4H-SiC (P63mc), Cl on C's site next to a vacancy of Si
functional: r²SCAN
remark: v_Si can rearrange into a lower defect
binding energy (positive if they attract) (Cl_C(+3) + v_Si(-1) → Cl_C–v_Si(+2)): 4.54 eV
binding energy (positive if they attract) (Cl_C(+2) + v_Si(-1) → Cl_C–v_Si(+1)): 5.44 eV
binding energy (positive if they attract) (Cl_C(+1) + v_Si(-1) → Cl_C–v_Si(0)): 6.06 eV
binding energy (positive if they attract) (Cl_C(+1) + v_Si(-2) → Cl_C–v_Si(-1)): 6.52 eV

L12 Ni3Pt (Pm-3m), (110) face, terminated by NiPt over 2 Ni
functional: r²SCAN
work function: 4.57 eV

SmCuS2 (P21/c), (010) surface, ending in Sm over S
functional: r²SCAN
remark: 4f levels left out
tensile surface stress averaged over directions: -0.9 N/m

Al2CS (P-4m2), S vacancy
functional: DD-RSH-CAM
remark: further charges may be stable
transition level above valence band (+2/+1): 1.04 eV
transition level below conduction band (+2/+1): 0.49 eV

hafnium niobium carbide (Hf5NbC6) (C2/m), (131) face, terminated by Hf5NbC6 over Hf5NbC6
functional: r²SCAN
work function: 3.76 eV

iron rhodium silicide (FeRh4Si2) (R-3m), (10-11) face, terminated by Rh over Si, Rh and Fe
functional: r²SCAN
moment within spheres of topmost atoms (Rh): 0.57 μB
moment within spheres of topmost atoms (Fe): 3.28 μB

beta-NaAlO2, (100) face, terminated by O over NaAl, from the bulk band edges
functional: HSE06
ionization potential: 7.15 eV

PaPt5 (F-43m), (110) surface, ending in half a plane of Pt over PaPt3
functional: r²SCAN
work function: 4.77 eV

rock salt SrTe (Fm-3m), substitutional Na on the Sr site
functional: HSE06
remark: further charges may be stable
transition level above valence band (0/-1): 0.08 eV
transition level below conduction band (0/-1): 2.37 eV

Ga2Si2O7 (P21/c), Mg on Ga's site
functional: r2SCAN with HSE06 band edges
emission width at 300 K (electron capture at charge 0): 0.84 eV

tungstenite (WS2) (P63/mmc), substitutional N on the S site paired with substitutional Nb on the W site
functional: HSE06
binding energy (positive if they attract) (Fermi level at the valence band's top): 0.20 eV
binding energy (positive if they attract) (Fermi level at mid-gap): -0.58 eV
binding energy (positive if they attract) (Fermi level at the conduction band's bottom): -0.62 eV
binding energy (positive if they attract) (between neutral defects): 0.20 eV

Sr2Cu(PO4)2 (C2/m), (001) face, terminated by O over O and Sr, from the bulk band edges
functional: r²SCAN
ionization potential: 6.22 eV